Calculated properties

## Dy6TlS4 (space group No. 63), (1 3 0) slab
DFT (r2SCAN) results
Ead (intact NH3, r2SCAN): -1.02 eV

## cubic perovskite FeBaO3, (2 1 1) slab
DFT (r2SCAN) results
Ead (intact NH3, r2SCAN): -0.69 eV